Computed values

PBEsol+DMFT predicts that CuFePd2 (No. 123) has a long-time d-shell moment in the paramagnet (maximum over sites) of 2.820 μ_B and a max. d-shell μ_inst of 2.952 μ_B. PBEsol+DMFT predicts that a (100) film of Mn2AlSi (about 8 Å thick (on the ordered crystal's own axes)) has a long-time d-shell moment in the paramagnet (maximum over sites) of 2.658 μ_B and a max. d-shell μ_inst of 3.004 μ_B. PBEsol+DMFT gives Br4Cl2MnTl2 (No. 139) a long-time d-shell moment in the paramagnet (maximum over sites) of 3.266 μ_B and a max. d-shell μ_inst of 3.480 μ_B. PBEsol+DMFT predicts that a (010)-oriented film of MoSiTa (~12 Å slab cut parallel to {100} of the tetragonal parent structure, with Nb occupying the outermost Ta sites) has a long-time d-shell moment in the paramagnet (maximum over sites) of 0.296 μ_B, a max. d-shell μ_inst of 1.834 μ_B and a mass enhancement m*/m of 1.113. PBEsol+DMFT predicts that post-perovskite GeMnO3 (remark: not the ground state) has a long-time d-shell moment in the paramagnet (maximum over sites) of 4.852 μ_B and a max. d-shell μ_inst of 4.867 μ_B. PBEsol+DMFT gives a neutral missing Sr atom in Ge3NiSr (No. 107) (cell size N_atoms = 25) a long-time d-shell moment in the paramagnet (maximum over sites) of 0.054 μ_B and a max. d-shell μ_inst of 0.972 μ_B. PBEsol+DMFT predicts that a (110)-oriented film of AlCoTiV (≈8 Å thick, Al → Mg substitution at the outermost Al sites) has a long-time d-shell moment in the paramagnet (maximum over sites) of 1.531 μ_B and a max. d-shell μ_inst of 2.422 μ_B. PBEsol+DMFT gives Al4FeMn (No. 123) a long-time d-shell moment in the paramagnet (maximum over sites) of 1.048 μ_B, a max. d-shell μ_inst of 2.086 μ_B and a mass enhancement m*/m of 2.203. PBEsol+DMFT predicts that Ti incorporated on the Hf sublattice in FeHf2Ir (No. 225) (1 out of 16) has a long-time d-shell moment in the paramagnet (maximum over sites) of 1.050 μ_B and a max. d-shell μ_inst of 1.919 μ_B. PBEsol+DMFT predicts that CrB-type BMn has a long-time d-shell moment in the paramagnet (maximum over sites) of 1.251 μ_B and a max. d-shell μ_inst of 2.245 μ_B. PBEsol+DMFT predicts that FeHf2Mn3 (No. 166) has a long-time d-shell moment in the paramagnet (maximum over sites) of 1.171 μ_B and a max. d-shell μ_inst of 2.345 μ_B. PBEsol+DMFT gives Al incorporated on the Ge sublattice in Cr2GeSe6V (No. 146) (1 out of 4) a long-time d-shell moment in the paramagnet (maximum over sites) of 3.277 μ_B and a max. d-shell μ_inst of 3.498 μ_B.